First-principles data

[DFT-r2SCAN] Si dangling bond (backed by three C) with B in place of the Si near the interface of SiO2 on the polar faces of 4H-SiC (model 3), in the 4H-SiC, 0.7 Å away from interface 1 with SiO2, Si face (0001) (remark: one site in one model; one charge is only metastable; the same calculation in HSE06 missed its lab check): thermodynamic charge-state transition energy (0/-1) measured from the valence band top of 4H-SiC = 2.65 eV, thermodynamic charge-state transition energy (-1/-2) measured from the valence band top of 4H-SiC = 3.31 eV